DFT results

Compound	Symmetry	Case	Functional	Result
orthorhombic silicon dioxide (SiO2)	C222_1, orthorhombic	(110) face, 12.9 Å thick	DFT-LDA	average nearest-neighbor distance 1.597 angstrom; film thickness measured between the outermost atomic centers 10.35 angstrom; shortest interatomic contact 1.538 angstrom
cubic cobalt disulfide (CoS2)	Pa-3, cubic	(001) face, 5.4 Å thick	DFT (PBEsol)	average nearest-neighbor distance 2.171 angstrom; film thickness measured between the outermost atomic centers 3.974 angstrom; shortest interatomic contact 2.158 angstrom
monoclinic InSc2N3 (100) surface	C2/m, monoclinic	9.6 Å thick	DFT (PBEsol)	average nearest-neighbor distance 2.168 angstrom; film thickness measured between the outermost atomic centers 7.773 angstrom; shortest interatomic contact 2.063 angstrom
monoclinic ordered AlAs0.25Sb0.75 (010) surface	Cm, monoclinic	8.6 Å thick	DFT (PBEsol)	average nearest-neighbor distance 2.557 angstrom; film thickness measured between the outermost atomic centers 7.228 angstrom; shortest interatomic contact 2.441 angstrom
rutile MoO2	P42/mnm	(100) surface, 11.7 Å film	DFT (PBE)	average nearest-neighbor distance 1.974 angstrom; film thickness measured between the outermost atomic centers 11.35 angstrom; shortest interatomic contact 1.915 angstrom
SnO2	P3121	(0001) surface, 10.4 Å film	DFT (PBEsol)	average nearest-neighbor distance 1.939 angstrom; film thickness measured between the outermost atomic centers 8.163 angstrom; shortest interatomic contact 1.916 angstrom
monoclinic Mo2WS6	Cm, monoclinic	2D sheet, 1 layer thick	PBE+D3(BJ)	average nearest-neighbor distance 2.403 angstrom; vertical height h between the lowest and highest atoms 3.143 angstrom; cell parameter a 3.155 angstrom; length of lattice vector b 16.39 angstrom
PdNi	R-3m	(10-10) surface, 6.1 Å film	DFT (PBEsol)	average nearest-neighbor distance 2.461 angstrom; film thickness measured between the outermost atomic centers 4.968 angstrom; shortest interatomic contact 2.365 angstrom
Al4P2S3	-	(11-20) film, about 8 Å thick (on the ordered crystal's own axes), with O for the outermost S	DFT (PBE)	average nearest-neighbor distance 2.193 angstrom; vertical height h between the lowest and highest atoms 7.560 angstrom; distance from a substituent to the closest unsubstituted atom of the slab 1.873 angstrom
GaVC2	P63mc	(11-20) surface, 4.9 Å film	DFT (PBEsol)	average nearest-neighbor distance 1.883 angstrom; film thickness measured between the outermost atomic centers 3.465 angstrom; shortest interatomic contact 1.807 angstrom
gamma′-AlCu3 (001) surface	-	4.6 Å thick	DFT (PBE)	average nearest-neighbor distance 2.508 angstrom; film thickness measured between the outermost atomic centers 2.655 angstrom; shortest interatomic contact 2.505 angstrom
SbBiSeTe2	R3m	sheet, 3 layers	PBE+D3(BJ)	average nearest-neighbor distance 3.014 angstrom; vertical height h between the lowest and highest atoms 26.89 angstrom; average spacing between neighboring layers 9.874 angstrom